Calculated properties

| Formula | Space group | System | Method | Result |
|---|---|---|---|---|
| Y3Sc2GaN6 | P3m1 | - | PET-OMat-S (machine-learned potential) | lowest zone-center optical phonon frequency (negative if imaginary) 51.96 1/cm |
| AlInAsSb | No. 160 | - | PBEsol | lowest zone-center optical phonon frequency (negative if imaginary) 44.16 1/cm; orientation-averaged phonon thermal conductivity at room temperature 16.31 W/mK; 300 K lattice thermal conductivity (LTC) transverse to the c axis 17.37 W/mK; phonon thermal conductivity along the c-axis at room temperature 14.19 W/mK; average κL at room temperature (isotopically pure) 16.41 W/mK |
| C3IN | No. 11 | - | LDA | lowest zone-center optical phonon frequency (negative if imaginary) 34.50 1/cm |
| SrAg3Si2 | P6/mmm | - | PBEsol | lowest zone-center optical phonon frequency (negative if imaginary) 70.62 1/cm |
| Cu2In | Cmcm | +1.5% biaxial strain in the (001) plane, other dimensions held | HSE06 | lowest zone-center optical phonon frequency (negative if imaginary) 64.44 1/cm |
| SrCa3S4 | P4/mmm | -0.75% uniaxial strain along [110] | r2SCAN | lowest zone-center optical phonon frequency (negative if imaginary) 75.31 1/cm; ε∞ (isotropic average) 4.513; n∞ (orientational average) 2.124 |
| NiZnGa | No. 131 | - | PBEsol | lowest zone-center optical phonon frequency (negative if imaginary) 66.28 1/cm; 300 K lattice-scattering resistivity in the basal plane 6.353 μΩ cm; phonon contribution to the c-axis resistivity at room temperature 10.61 μΩ cm; electron-phonon coupling constant λ 0.260; electron mean free path at room temperature 14.78 nm |
| base-centered orthorhombic (BCO) NiTi | - | - | HSE06 | lowest zone-center optical phonon frequency (negative if imaginary) 162.5 1/cm |
| Li2ClBr | No. 115 | at a pressure of 1 GPa | r2SCAN+D3(BJ) | lowest zone-center optical phonon frequency (negative if imaginary) 86.72 1/cm; ε∞ (isotropic average) 2.609; n∞ (orientational average) 1.615; birefringence Δn (ne − no) -0.001 |
| BiNbO4 | No. 15 | +2% (001) biaxial strain, out-of-plane dimension fixed | PBEsol | lowest zone-center optical phonon frequency (negative if imaginary) 55.71 1/cm |
| BaIrRhO6 | No. 149 | uniaxial strain ε = -0.5% along [0001] | HSE06 | lowest zone-center optical phonon frequency (negative if imaginary) 81.83 1/cm |
| Ti2PtPdGa2 | No. 187 | at a pressure of 8 GPa | PBEsol | lowest zone-center optical phonon frequency (negative if imaginary) 73.54 1/cm |
| TaNb4Mo | No. 65 | uniaxial strain ε = -2% along [100] | PET-OMAD-S (machine-learned potential) | lowest zone-center optical phonon frequency (negative if imaginary) 108.7 1/cm |
| Ba6MgZnSe8 | No. 155 | - | MACE-MPA-0 (machine-learned potential) | lowest zone-center optical phonon frequency (negative if imaginary) 47.89 1/cm |
| LaTaAsO | No. 129 | cell parameters taken from LaTaPO | PBEsol | lowest zone-center optical phonon frequency (negative if imaginary) 74.23 1/cm |
| Zn3In2O6 | No. 160 | under biaxial strain of -1.5% in the (0001) plane | PBEsol | lowest zone-center optical phonon frequency (negative if imaginary) 50.66 1/cm |
| Cd4ZnSTe4 | No. 160 | - | r2SCAN | lowest zone-center optical phonon frequency (negative if imaginary) 21.99 1/cm; orientation-averaged phonon thermal conductivity at room temperature 3.902 W/mK; 300 K lattice thermal conductivity (LTC) transverse to the c axis 4.083 W/mK; average κL at room temperature (isotopically pure) 3.960 W/mK |
| Mg2Zn3S4Se | R3m | on the lattice of Mg2Cd3S4Se | HSE06 | lowest zone-center optical phonon frequency (negative if imaginary) 40.81 1/cm |
| Nb6AlBi | No. 200 | cell parameters taken from Nb6InBi | MACE-MPA-0 (machine-learned potential) | lowest zone-center optical phonon frequency (negative if imaginary) 93.17 1/cm |
| Ba2MgCu | No. 160 | - | HISS | lowest zone-center optical phonon frequency (negative if imaginary) 40.73 1/cm |
| Al4N3P | No. 156 | - | r2SCAN | lowest zone-center optical phonon frequency (negative if imaginary) 111.3 1/cm |
| SiF4 | No. 217 | at a pressure of 2 GPa | r2SCAN+D3(BJ) | lowest zone-center optical phonon frequency (negative if imaginary) 162.8 1/cm |
| SrRhSn | No. 129 | uniaxial strain ε = +3% along [110] | MACE-MPA-0 (machine-learned potential) | lowest zone-center optical phonon frequency (negative if imaginary) 60.85 1/cm |
| Ge5S4Se | No. 12 | - | PBEsol | lowest zone-center optical phonon frequency (negative if imaginary) -90.21 1/cm |
| FePdPt2 | P4/mmm | -0.75% uniaxial strain along [110] | N12 | lowest zone-center optical phonon frequency (negative if imaginary) 89.97 1/cm |
| C2H3AgClN | No. 11 | at a pressure of 6 GPa | PET-OMat-S+D3(BJ) (machine-learned potential) | lowest zone-center optical phonon frequency (negative if imaginary) 53.37 1/cm |
| Al3InAs4 | No. 215 | at a pressure of 1.5 GPa | BLYP | lowest zone-center optical phonon frequency (negative if imaginary) 73.89 1/cm; birefringence Δn (ne − no) 0.000 |
| ScZrSi2P2 | P4mm | - | r2SCAN | lowest zone-center optical phonon frequency (negative if imaginary) 87.87 1/cm |
| HgZn3Se3Te | No. 25 | - | Stillinger-Weber (force field) | lowest zone-center optical phonon frequency (negative if imaginary) 51.07 1/cm |
| W3MoSe8 | P-6m2 | +1.2% biaxial strain in the (0001) plane | r2SCAN+rVV10 | lowest zone-center optical phonon frequency (negative if imaginary) 15.09 1/cm |
| Cd5ZnS3Se3 | No. 146 | - | PBEsol | lowest zone-center optical phonon frequency (negative if imaginary) 38.55 1/cm |
| Ga2AlP2Sb | No. 156 | - | r2SCAN | lowest zone-center optical phonon frequency (negative if imaginary) 53.31 1/cm; orientation-averaged phonon thermal conductivity at room temperature 23.39 W/mK; 300 K lattice thermal conductivity (LTC) transverse to the c axis 27.39 W/mK; phonon thermal conductivity along the c-axis at room temperature 15.38 W/mK; average κL at room temperature (isotopically pure) 23.93 W/mK |